DFT results

[the study of doping limits (r2SCAN, against HSE06's band edges)] Tl2Sn3O7 in P-1: p-type doping limit above the valence-band top = 1.10 eV
[our DFT code (LDA)] cation-initiated AlIn3PAs3-on-AlIn3As4 heterostructure containing Ge–Ge atom pairs, with the substrate under +0.25% strain (remark: positive if it keeps its carrier in the second material): valence band offset = 0.370 eV, conduction band offset = -0.193 eV
[DFT-HSE06] Li2BaCaH6 in Cm, monoclinic: calculated least direct gap = 3.08 eV
[DFT-r2SCAN] sulvanite Cu3NbSe4: formation energy = -0.61 eV/atom
[DFT-r2SCAN] PrPdP in P63/mmc, (10-12) surface: surface energy = 1.09 J/m2
[VASP (PBEsol with hybrid band edges)] lithium-doped CuInSe2 with a dopant concentration of 10^17.2 cm⁻³, grown at 600 °C with anion and copper shares of 1 and 0.8 respectively (remark: a lower limit): log10 of the solubility per cm³ = 21.50
[r2SCAN+rVV10] Lu2ThZrSb2 in P2221, orthorhombic: largest atomic moment = 0.65 μB, magnetisation = 0.00 T, size of the spin polarisation at Fermi level = 0.0 %, lead of parallel spins over the best other order = -26.8 meV per magnetic atom
[DFT-PBE] KNi3Sn5 in P6/mmm, hexagonal: volume = 24.9 Å³/atom